Simulation summary

| formula | symmetry | system | functional | remark | result |
|---|---|---|---|---|---|
| TiMoAlN | P-3m1, trigonal | Al_Ti× defect, 32-site supercell | SG4 | - | electronic density of states near the Fermi level (within about 0.4 eV) 0.612 states/eV per atom |
| Ti₂Se₃ | R-3, rhombohedral | - | GFN1-xTB (tight binding) | doubtful: it relaxed to a cell whose proportions differ from the given one's by over 8% | electronic density of states near the Fermi level (within about 0.4 eV) 2.769 states/eV per atom |
| Sc4SbS3 | P63/mmc | neutral Sc vacancy (next to 6 S), 48-atom cell | r²SCAN+D3(BJ)-ATM | - | electronic density of states near the Fermi level (within about 0.4 eV) 0.451 states/eV per atom |
| MnPd9Au2 | P4/mmm | Ag substituting for Au, 1 in 4 | DFT-HSE06 | - | electronic density of states near the Fermi level (within about 0.4 eV) 0.463 states/eV per atom; spin polarization around the Fermi energy -31.35 %; maximum spin magnetic moment on a single atom 4.474 Bohr magnetons |